At the ωB97M-V/SMD//B3LYP-D4 level, the aqueous reaction SiF2(NH2)(N(SiH3)2) + H2O → SiF2(OH)(NH2) + SiH3(NHSiH3) (undissociated molecules at 1 mol/L in pure water, no explicit solvent) (remark: checked against only a few measurements) shows a Gibbs energy of reaction at 25 °C of -40.7 kJ/mol and an electronic energy of reaction of -18.5 kJ/mol.

At the r2SCAN+rVV10 level, an unsupported (100) nanosheet comprising 8 cationic layers of t-ZrO₂ (P42/nmc) (indexed on a 3.6 × 3.6 × 5.2 Å cell, in-plane lattice relaxed, with areas as cut, bare) (remark: not checked against measurements) shows an energy of the crystal that it was cut from relative to the bulk monoclinic (P21/c) phase of 60.9 meV per cation.

According to rev-vdW-DF2, MoCp2 adsorbed on Mo/Si-terminated tetragonal MoSi2(110) has a shortest bond from adsorbate Mo to surface Si of 2.47 Å, a shortest bond from adsorbate Mo to surface Mo of 3.07 Å, a shortest bond from adsorbate C to surface Mo of 2.35 Å, a shortest bond from adsorbate H to surface Mo of 1.92 Å, a longest Mo-C bond length within the adsorbate of 2.52 Å and a longest C-C bond length within the adsorbate of 1.45 Å.

At the HSE06 ΔSCF on r2SCAN geometries level, Ge_{Si}-Hᵢ in β-Si₃N₄ [P6₃/m, #176] (charge -1, atom: Ge with 3 N at 1.96 to 2.03 Å, part of the defect) (remark: such values missed their lab check) shows a core-level Ge 2p binding-energy shift (relative to Ge on Si's site at charge 0) of -2.09 eV.

At the DLPNO-CCSD(T)/CBS//B3LYP-D4 plus ωB97M-V/SMD solvation level, the aqueous oxidation of the Si-H bond of Si(SiH3)3-H (a cluster model of silicon) by H2O2 (3 further explicit waters, etchant at 1 mol/L, multistep oxidation) (remark: this method missed its lab check; the change with temperature is unreliable) shows a log10 of the Eyring rate per bond in s⁻¹ (80 °C, 1 mol/L of etchant) of -11.7.

At the r2SCAN+rVV10 level, a surface W atom (bonded to 10 W, and to 2 C of the adsorbate; 0.1 Å above the adsorbate-free surface's top heavy atom; one of 2 alike) beside intact adsorbed benzene on clean (110) surface of tungsten (coverage 0.88 per nm²) shows a shortest bond length W-W of 2.74 Å, a longest bond length W-W of 3.18 Å, a shortest bond length W-C (to the adsorbate) of 2.20 Å and a longest bond length W-C (to the adsorbate) of 2.52 Å.

According to DFT (r2SCAN), the Au vacancy on Al-terminated fluorite AuAl2(111) (ideal cut, lowest-energy termination) (remark: not checked against measurements; its lowest form is Al vacancy plus Al on Au's site; this ideal face wouldn't be stable in equilibrium) has an effective formation energy (against the bulk, stoichiometric crystal at 300 °C) of 1.15 eV.

According to ωB97M-V/SMD//B3LYP-D4, the second intermediate in the aqueous cleavage of the Si-N bond of Si(NH2)3-NHSiH3 (a cluster model of silicon nitride) by HF with HCl (3 further explicit waters, etchant at 1 mol/L, its parts already together, associative path; at this point: adduct) has a Si-N Wiberg bond order (bond to the leaving group) of 0.67, an intrinsic atomic orbital charge on the central Si of 1.76 e and an intrinsic atomic orbital charge on the leaving N of -1.20 e.

According to optB88-vdW//rev-vdW-DF2, the reaction MoBr4(g) + 2 CH3CH(CH3)OH(g) → Mo(s) + 2 CH3C(CH3)O(g) + 4 HBr(g) (remark: this method missed its lab check, putting depositions too far uphill) has an electronic reaction energy of 2.55 eV, a reaction free energy with each gas at 1 bar (200 °C) of 0.02 eV, a reaction free energy with each gas at 1 bar (300 °C) of -0.40 eV and a reaction free energy with each gas at 1 bar (400 °C) of -0.82 eV.

According to scalar-relativistic r2SCAN, an isolated pair of neutral Mo and Pd atoms (lowest electronic state found, head-on collision, by centre-of-mass energy) (remark: not checked against measurements) has a distance of closest approach (at 1 eV) of 1.876 Å, a distance of closest approach (at 3 eV) of 1.779 Å, a distance of closest approach (at 10 eV) of 1.600 Å, a distance of closest approach (at 30 eV) of 1.384 Å, a distance of closest approach (at 100 eV) of 1.136 Å and a distance of closest approach (at 300 eV) of 0.913 Å.

According to ωB97M-V/SMD//B3LYP-D4, acid hydrolysis of the P–O bond in PO(OH)₂-OSi(OH)₃ (a cluster model of phosphosilicate glass) by H₃O⁺ in aqueous solution (3 further explicit waters, etchant at 1 mol/L, associative path) (remark: this method missed its lab check; probably too high, as the hydronium must stay beside the bond) has a Gibbs energy of the reactant complex relative to the separated reactants (25 °C) of 12.2 kJ/mol, a Gibbs energy of the intermediate relative to the separated reactants (adduct, 25 °C) of 110.4 kJ/mol, a Gibbs energy of the second transition state relative to the separated reactants (P-O breaks and 2 H transfers, 25 °C) of 123.3 kJ/mol and a Gibbs energy of the product complex relative to the separated reactants (25 °C) of 19.6 kJ/mol.

According to r2SCAN+rVV10, the reaction Al-O + CH3OH → Al-OCH3 + H-O of one molecule with one Al-O bond in Al₂O₃ in the amorphous state (at one 1.91 Å bond picked as typical, with the attacked Al bonded to 5 O, and the leaving O to 4 Al at angles of 91°, 92° and 156° to the bond) (remark: barely checked against measurements; a learned potential made the glass; other bonds change too; probably about 0.2 eV too low, to judge by coupled cluster on molecules; the search is unsure in glasses with a metal; the attacked bond doesn't fully break; includes a lasting rearrangement of the glass) has a transition-state energy (relative to the free gas and the empty glass) of 4.21 eV.

According to transition-state theory on r2SCAN+rVV10, the reaction MoCl5 → MoCl5* (between the inhibitors) at a full inhibitor layer of acetylacetone (enol) (bound by Hacac → C5H7O2* + ½ H2; 2.7 per nm²) on bare cobalt(0001) (1.47 nm² cell, gas at 10 Pa) (remark: not checked against measurements; each molecule is taken to wait as the bound ion; from a constrained structure, not a true saddle; other bonds change too; the adsorbed precursor is ionized, so this holds only at about one per cell; the inhibitors move aside, over an unknown barrier; the product can fall back, so it assumes a further step that takes 1 s; the top may be a constrained point on the way into the layer; with estimated vibrations) has a log10 of the net rate per site in s⁻¹, ignoring competing reactions (250 °C) of -3.8, a log10 of the net rate per site in s⁻¹, ignoring competing reactions (400 °C) of -2.7 and a log10 of the net rate per site in s⁻¹, ignoring competing reactions (550 °C) of -3.3.

At the B3LYP-D4/C-PCM with 12 explicit outer waters level, [Ru(HO₂)(H₂O)₅]³⁺(aq) (octahedral, triplet, ligand bound by 1 O, protonated at O; ligand, in any protonation state: peroxide) (remark: a ligand is largely a radical, so the oxidation state is only formal) shows a mean bond length from Ru to the ligand's O of 1.909 Å, a mean bond length from Ru to water of 2.038 Å, a number of hydrogen bonds donated to the outer waters of 11 and a number of hydrogen bonds accepted from the outer waters of 1.

According to r2SCAN+rVV10, vacancy-compensated Ca-doped Pca2₁ Hf₀.₅Zr₀.₅O₂, Ca on 3.12% of cation sites and vacancies on 1.56% of O sites (stress-free, one quasi-random Zr16Hf15CaO63 cell, uniform polarization reversal with the polar and spacer layers swapping roles) (remark: not checked against measurements; the band's highest image may be no saddle; another path to the same state is lower) has a switching barrier of 104.2 meV per formula unit.

According to scalar-relativistic r2SCAN, an isolated pair of neutral P and La atoms (lowest electronic state found) has a highest occupied orbital energy (0.6 Å apart) of -4.07 eV, a highest occupied orbital energy (0.7 Å apart) of -4.16 eV, a highest occupied orbital energy (0.8 Å apart) of -4.12 eV, a highest occupied orbital energy (0.9 Å apart) of -3.44 eV, a highest occupied orbital energy (1 Å apart) of -4.04 eV and a highest occupied orbital energy (1.1 Å apart) of -2.73 eV.

At the r2SCAN+rVV10 level, a surface Si atom (bonded to 3 Co and 2 Si, and to Cl and W of the adsorbate; 0.1 Å above the adsorbate-free surface's top heavy atom) beside reacted WCl5 (split into Cl2W (on Co and Si), 2 × Cl (on Si) and Cl (on Co and Si)) on adsorbate-free CoSi₂(111) cut to expose an intact Si-Co-Si sandwich layer (coverage 0.91 per nm²) (remark: other products may be lower) shows a shortest bond length Si-Co of 2.17 Å, a longest bond length Si-Co of 2.34 Å, a shortest bond length Si-Si of 2.56 Å, a longest bond length Si-Si of 2.57 Å, a bond length Si-Cl (to the adsorbate) of 2.20 Å and a bond length Si-W (to the adsorbate) of 2.51 Å.

At the optB88-vdW//r2SCAN+rVV10 level, the reaction [C6H13S]* + MoCl5 → Cl* + [C6H13S]MoCl4 at a full inhibitor layer of hexanethiol (bound by HexSH → C6H13S* + ½ H2; 5.6 per nm²), less one molecule per cell, on clean TiN(100) (1.78 nm² cell) (remark: not checked against measurements) shows a reaction energy (from the separated reactants to the separated products) of 0.00 eV.

At the LDA on r2SCAN+rVV10 geometries level, a shorted capacitor of monoclinic (P21/c) HfO2 (001) between Si-ended CoSi2(001) electrodes (8 cation planes thick, clamped to the polar phase's lattice, twofold axis a along the polar phase's long axis, fluorite-type CoSi2 strained to fit the film, abrupt single-domain model) (remark: the same calculation in HSE06 missed its lab check; the electrode is strained by up to 5.6%) shows an electron barrier (mean of both interfaces) of 0.53 eV and a hole barrier (mean of both interfaces) of 3.42 eV.

At the r2SCAN on HSE06 geometries level, Mg_{Ga} in α-GaN (charge 0, spin 1/2, about C1 symmetry, nucleus: Ga with 4 N at 1.90 to 1.96 Å, 1.9 Å from the atom with the most spin, mean of 2 alike) (remark: may not be the lowest state of this charge; the cell is far too small for this state; the isotropic part lacks core polarization; in a test radical the isotropic part was over 25% off the all-electron value) shows an isotropic ⁶⁹Ga hyperfine coupling a of -25.5 MHz and an axial ⁶⁹Ga hyperfine coupling b (A∥ = a + 2b) of -0.74 MHz.

According to r2SCAN on r2SCAN+rVV10 geometries, a surface Ge atom (bonded to 5 O; 1.5 Å below the surface's top heavy atom; one of 6 alike) of bare rutile GeO2(110) has a Bader charge of Ge (ground state) of 2.48 e.

According to scalar-relativistic r2SCAN, an isolated system of one neutral aluminum atom and one neutral rhodium atom (lowest electronic state found) has an energy of the next electron configuration found above the lowest (0.6 Å apart) of 0.94 eV, an energy of the next electron configuration found above the lowest (0.8 Å apart) of 0.59 eV, an energy of the next electron configuration found above the lowest (0.9 Å apart) of 0.45 eV, an energy of the next electron configuration found above the lowest (1 Å apart) of 0.11 eV, an energy of the next electron configuration found above the lowest (1.1 Å apart) of 0.80 eV and an energy of the next electron configuration found above the lowest (1.6 Å apart) of 0.92 eV.

At the r2SCAN ΔSCF level, an O atom (bonded to 1 Ti at 1.98 Å and 2 Hf at 2.05 to 2.20 Å; 2.0 Å into the monoclinic HfO2(010) from the electrode's outer plane) in a stack of TiN(001)/m-HfO₂(010)/TiN(001) stack with 3.7 extra O atoms per nm² (remark: atoms' shifts narrowly missed their lab check; one small model of the interface; the oxide's binding energies are probably too high) shows a core-level O 1s binding energy (from the Fermi level, calibrated to one measured line) of 530.40 eV.

At the rev-vdW-DF2 level, solid Zn(tmeda)(C3H9SSi)2 (C3H9SSi has SMILES C[Si](C)(C)[S-]) (molecular crystal, space group C2/c, 6 formula units per primitive cell, an ordered model of a disordered crystal) shows a mean Zn-S bond length of 2.270 Å, a mean Zn-N bond length of 2.183 Å, a shortest intermolecular S-H contact of 2.84 Å, a shortest intermolecular H-H contact of 2.20 Å and a shortest intermolecular S-C contact of 3.47 Å.

At the ωB97M-V//ωB97X-D3(BJ) level, SH elimination from gaseous Al(SH)₂⁺ yielding Al(SH)⁺ (remark: not checked against measurements) shows a dissociation energy at 0 K of 3.65 eV.

At the hybrid DFT (HSE06) level, Scᵢ in diamond cubic Si (charge 0, spin 3/2, about Td symmetry, nucleus: Si with 4 Si at 2.32 to 2.45 Å and 1 Sc at 2.51 Å, 2.51 Å from the atom with the most spin, mean of 4 alike) (remark: the ground state is unsure; sensitive to the k-mesh) shows a net spin on the atom (in its Voronoi cell) of 0.061 electrons, a net s spin on the atom (in its PAW sphere) of 0.006 electrons, a net p spin on the atom (in its PAW sphere) of -0.005 electrons and a net d spin on the atom (in its PAW sphere) of 0.012 electrons.

According to ωB97M-V//ωB97X-D3(BJ), the gas-phase reaction Al(CH3CH(CH3)O)(CH3)2 + Si(CH3)(OSiH3)3 → Al(CH3)3 + Si(OSiH3)3(OCH(CH3)2) (second reactant: a molecular model of a methyl; surface modeled: a low-k organosilicate) (remark: not checked against measurements; another of the model's groups binds in the highest saddle, which may lie too low) has an activation enthalpy at 298 K (from separated reactants, singlet path) of 44.8 kJ/mol.

According to DFT (r2SCAN), an In atom (bonded to 6 O; 3.84 Å from the defect) at an O vacancy (charge +2; the missing O was bonded to 1 In and 2 Ga; nearest metals In at 2.0 Å, Ga at 2.6 Å, Ga at 2.7 Å, Zn at 3.1 Å and Zn at 3.3 Å) in amorphous multicomponent oxide with In, Ga and Zn cations in a mole ratio of 2:1:1 (remark: such values missed their lab check, which had only other elements; a learned potential made the glass; the sign means little, as η is near 1) has a quadrupole coupling C_Q of ¹¹⁵In of 238 MHz and a field-gradient asymmetry η of 0.91.

According to DFT (r2SCAN), an O atom (bonded to 3 In and 1 Zn; to 3 In without the defect; 3.90 Å from the defect) at interstitial H (charge +1; as a hydroxyl; nearest metals Zn at 2.4 Å, Zn at 2.5 Å, Zn at 2.7 Å, In at 3.1 Å and Ga at 3.4 Å) in reduced-density amorphous InGaZnO₄ (ρ = 5.53 g cm⁻³) (remark: not checked against measurements; a learned potential made the glass; includes a lasting rearrangement of the glass; without the cell's charged background, about 0.2 eV higher per unit of positive charge; with the core hole its sign may differ) has an initial-state O 1s binding-energy shift (relative to its element's mean in the defect-free film) of 0.23 eV and an initial-state O 1s binding-energy shift (relative to the same atom without the defect) of 0.81 eV.

At the DD-r2SCAN level, Se_{O} in monoclinic HfO₂ (on the O site with 4 Hf neighbours at a mean 2.20 Å, net spin 0 μB at charge +6 and 1 μB at charge +5, in a metastable form at charge +6) (remark: it has rearranged away from the named sites; one charge is never the lowest (negative U); an unsure charge correction) shows a mass-weighted displacement ΔQ between the charge states (+6/+5) of 8.98 amu^½ Å and a largest displacement of an atom between the charge states (+6/+5) of 0.69 Å.

At the detailed balance with unit sticking on r2SCAN+rVV10//rev-vdW-DF2 level, SiI4 adsorbed on Si-terminated ZrSi2(021) (axes c < a < b) (remark: the same calculation in rev-vdW-DF2 missed its lab check on binding energies; some starts fell apart, so it may be short-lived) shows a log10 of the desorption rate constant in s⁻¹ (200 °C) of 1.7, a log10 of the desorption rate constant in s⁻¹ (300 °C) of 4.3 and a log10 of the desorption rate constant in s⁻¹ (400 °C) of 6.1.

According to rev-vdW-DF2//r2SCAN+rVV10, the etch step *RuO3 + *Cl → RuO3Cl(g) (the Ru is an adatom, and takes Cl from the terrace) on Ru(0001) + 4.0 Cl nm⁻² (terrace) (1.01 nm² cell) (remark: not checked against measurements; the product is barely a minimum) has a reaction energy (to the adsorbed products, before desorption) of 1.01 eV.